Crystal, Space group, Method, Formation energy [eV per atom]
Sc4CoRh5Sn4, Pm, PET-OMat-S (machine-learned potential), -0.80
hexagonal Mg4Nb2S9, "P6_3/m, #176", DFT (PBEsol), -1.12
orthorhombic La6In2AlGe, "F222, #22", HSE06 hybrid DFT, -0.56
tetragonal CoNiPt6, "I4/mmm, #139", DFT (PBEsol), -0.05
hexagonal Ti3Ru3GeSi2, "P-62m, #189", DFT (PBEsol), -0.77
tetragonal Sr5Cu, "P4/mmm, #123", DFT (PBEsol), 0.05
monoclinic Ba2Zn2Pb, "C2/c, #15", HSE06 hybrid DFT, -0.34
orthorhombic V3GaN, "Cmcm, #63", r2SCAN meta-GGA, -0.77